Simulation summary

When D1a WNi$_{4}$ (under uniaxial strain of -2.4% in the [110] direction) is calculated with DFT-r2SCAN, the near-Fermi-level density of states (DOS, window half-width ≈ 0.2 eV) is 0.892 states/eV per atom, the E(ε) − E(0) is 5.028 meV atom⁻¹ and the uniaxial normal stress (compression negative) is -5.670 GPa.
When Ta$_{3}$N$_{2}$ (tantalum nitride) (space group R-3c) is calculated with DFT-HSE06, the near-Fermi-level density of states (DOS, window half-width ≈ 0.2 eV) is 0.348 states/eV per atom.
We ran SOGGA on Nb$_{4}$B$_{2}$SnSe (space group P-6m2) and found that its near-Fermi-level density of states (DOS, window half-width ≈ 0.2 eV) is 0.400 states/eV per atom.
We ran rSCAN on CaAg$_{2}$Si$_{2}$ (calcium silver silicide) (space group I4/mmm) and found that its near-Fermi-level density of states (DOS, window half-width ≈ 0.2 eV) is 0.267 states/eV per atom.
We ran WC on Pt6Ge2S (space group P-62m) and found that its near-Fermi-level density of states (DOS, window half-width ≈ 0.2 eV) is 0.323 states/eV per atom.
When intermetallic MoCo$_{2}$ (space group Immm) (biaxial ε$_{∥}$ = +3%, (001) plane) is calculated with DFT-PBEsol, the near-Fermi-level density of states (DOS, window half-width ≈ 0.2 eV) is 1.337 states/eV per atom, the average v$_{F}$ is 2.724 10⁵ m/s, the spin polarization near the Fermi level is -41.07 %, the largest atomic spin magnetic moment is 0.729 μB, the E(ε) − E(0) is 30.38 meV atom⁻¹ and the average in-plane normal stress (+ tensile, − compressive) is 13.12 GPa.
We ran mBEEF on intermetallic SrAg$_{2}$Ga$_{2}$ (space group I4/mmm) and found that its near-Fermi-level density of states (DOS, window half-width ≈ 0.2 eV) is 0.417 states/eV per atom.
We ran OFR2 on ZrTaGaC (zirconium tantalum gallium carbide) (space group P-3m1) and found that its near-Fermi-level density of states (DOS, window half-width ≈ 0.2 eV) is 0.297 states/eV per atom.
We ran r2SCAN-L on intermetallic WRu$_{2}$ (space group P6$_{3}$/mmc) and found that its near-Fermi-level density of states (DOS, window half-width ≈ 0.2 eV) is 0.934 states/eV per atom.
We ran DFT-HSE06 on Ba$_{2}$ZrTaO$_{6}$ (barium zirconium tantalum oxide) (space group Fm-3m) (using the Ba$_{2}$TiTaO$_{6}$ cell parameters) and found that its near-Fermi-level density of states (DOS, window half-width ≈ 0.2 eV) is 0.145 states/eV per atom.
When intermetallic Zr$_{3}$In$_{2}$Ga (space group P4/mmm) is calculated with DFT-r2SCAN, the near-Fermi-level density of states (DOS, window half-width ≈ 0.2 eV) is 0.599 states/eV per atom, the Drude plasma energy ħω_p averaged over directions is 4.686 eV, the in-plane Drude plasma frequency is 5.389 eV, the c-axis Drude plasma frequency is 2.793 eV, the direction-averaged resistivity scaling figure of merit (ρ$_{0λ}$) is 13.24 10⁻¹⁶ Ω m² and the ab-plane ρ × λ is 9.894 10⁻¹⁶ Ω m².
When intermetallic Ni$_{2}$CuAl (space group I4/mmm) (biaxial ε$_{∥}$ = +1%, (001) plane) is calculated with DFT-r2SCAN, the near-Fermi-level density of states (DOS, window half-width ≈ 0.2 eV) is 0.302 states/eV per atom, the average v$_{F}$ is 7.176 10⁵ m/s, the E(ε) − E(0) is 1.019 meV atom⁻¹ and the average in-plane normal stress (+ tensile, − compressive) is 1.168 GPa.
We ran DFT-HSE06 on MgRh2NiC (space group P4/mmm) (-0.8% biaxial strain in the (110) plane) and found that its near-Fermi-level density of states (DOS, window half-width ≈ 0.2 eV) is 0.079 states/eV per atom, its E(ε) − E(0) is 1.868 meV atom⁻¹ and its average in-plane normal stress (+ tensile, − compressive) is -3.120 GPa.
We ran DFT-PBEsol on YPdSi$_{2}$ (yttrium palladium silicide) (space group R-3m) (using the YPdGe$_{2}$ cell parameters) and found that its near-Fermi-level density of states (DOS, window half-width ≈ 0.2 eV) is 0.375 states/eV per atom, its average v$_{F}$ is 6.169 10⁵ m/s, its Drude plasma energy ħω_p averaged over directions is 4.670 eV, its in-plane Drude plasma frequency is 4.745 eV, its c-axis Drude plasma frequency is 4.516 eV and its direction-averaged resistivity scaling figure of merit (ρ$_{0λ}$) is 14.98 10⁻¹⁶ Ω m².
We ran DFT-r2SCAN on intermetallic RuRhAl$_{2}$ (space group P4/mmm) and found that its near-Fermi-level density of states (DOS, window half-width ≈ 0.2 eV) is 0.360 states/eV per atom, its average v$_{F}$ is 6.465 10⁵ m/s, its G$_{Hill}$ is 127.9 GPa, its E$_{VRH}$ is 321.6 GPa, its C11 is 389.9 GPa and its C12 is 135.2 GPa.
We ran OFR2 on intermetallic La$_{2}$NiZn (space group Amm2) (external pressure of 6 GPa) and found that its near-Fermi-level density of states (DOS, window half-width ≈ 0.2 eV) is 0.987 states/eV per atom and its average v$_{F}$ is 2.595 10⁵ m/s.